Calculated properties

Formula & Space group & Method & Remark & Result \\
\hline
Na4FeO3 & Cc & r²SCAN+U & - & average spin moment per Fe atom including induced moments 4 μ_B \\
Tm2V2O7 & Fd-3m & r²SCAN+U & - & average spin moment per V atom including induced moments 1 μ_B \\
LiBa3Ru2O9 & Cmcm & r2SCAN & - & average spin moment per Ru atom including induced moments 2.29 μ_B \\
Y2Co2In2C & C2/m & r2SCAN & With all its spins parallel, the crystal lies 43 meV per spin above this order in r2SCAN, which is far less than in the model. So its spins don't follow the model, and none of these values can be relied on & average spin moment per Co atom including induced moments 0.99 μ_B \\
C16H14FeN6S4 & P-1 & r²SCAN+rVV10 & - & average spin moment per Fe atom including induced moments 4 μ_B \\
CoAlTeO6 & C2/c & r²SCAN+U & - & average spin moment per Co atom including induced moments 4 μ_B \\
Cu2MnSnSe2S2 & C2 & r2SCAN & - & average spin moment per Mn atom including induced moments 5 μ_B \\
FeP2O7 & P-1 & r²SCAN+U & Some of its fitted couplings may be false, so none of these values can be relied on & average spin moment per Fe atom including induced moments 4 μ_B \\
CrV5O12 & C2 & r²SCAN+U & - & average spin moment per Cr atom including induced moments 3 μ_B \\
AgCrTe2 & R3m & r²SCAN+rVV10 & - & average spin moment per Cr atom including induced moments 3 μ_B \\
Fr2TaAt6 & I4/mmm & r²SCAN+rVV10 & - & average spin moment per Ta atom including induced moments 1 μ_B \\
LiY2Ti2O5S2 & Immm & r2SCAN & - & average spin moment per Ti atom including induced moments 0.40 μ_B \\
CoTiV4O12 & C2 & r²SCAN+U & - & average spin moment per Co atom including induced moments 3 μ_B \\
MnF2 & P42/nmc & r²SCAN+U & - & average spin moment per Mn atom including induced moments 5 μ_B \\
C12H12MnN10O2 & P21/c & r²SCAN+rVV10 & - & average spin moment per Mn atom including induced moments 5 μ_B \\
CoGa2Br6Cl2 & C2/m & r²SCAN+U+rVV10 & - & average spin moment per Co atom including induced moments 3 μ_B \\
CsAcCoO4 & P21/m & r²SCAN+U & - & average spin moment per Co atom including induced moments 5 μ_B \\
MgVO2 & Fd-3m & r2SCAN & - & average spin moment per V atom including induced moments 2.76 μ_B \\
MgCr2O6 & C2/m & r²SCAN+U & - & average spin moment per Cr atom including induced moments 1 μ_B \\
cubic perovskite LiEuH3 & - & r²SCAN+U & - & average spin moment per Eu atom including induced moments 7 μ_B \\
Na4EuSi2Po6 & C2 & r²SCAN+U & - & average spin moment per Eu atom including induced moments 6.97 μ_B \\
CuNiGaF6 & P-31c & r²SCAN+U & - & average spin moment per Ni atom including induced moments 2 μ_B \\
CrTiNbO6 & P42nm & r²SCAN+U & - & average spin moment per Cr atom including induced moments 3 μ_B \\
Ni2Ge(BO3)2 & R-3 & r²SCAN+U+rVV10 & - & average spin moment per Ni atom including induced moments 2 μ_B \\
SrCo(PO4)2 & P-1 & r²SCAN+U & - & average spin moment per Co atom including induced moments 3 μ_B \\
Ba2FeInO5 & Imma & r2SCAN & - & average spin moment per Fe atom including induced moments 4.72 μ_B \\
Zn4MnSe5 & R3m & r2SCAN & - & average spin moment per Mn atom including induced moments 4.87 μ_B \\
CsOsF8 & P4/nmm & r2SCAN & - & average spin moment per Os atom including induced moments 1 μ_B \\
RbNiRhCl6 & P312 & r²SCAN+U+rVV10 & - & average spin moment per Ni atom including induced moments 2 μ_B \\
Ra2NiPoO6 & R-3m & r2SCAN & - & average spin moment per Ni atom including induced moments 1.87 μ_B \\
Mg6NiFeO8 & Pmmm & r2SCAN & - & average spin moment per Ni atom including induced moments 1.81 μ_B; average spin moment per Fe atom including induced moments 3.85 μ_B \\
CsMnInBr4 & P21/m & r²SCAN+U+rVV10 & - & average spin moment per Mn atom including induced moments 5 μ_B \\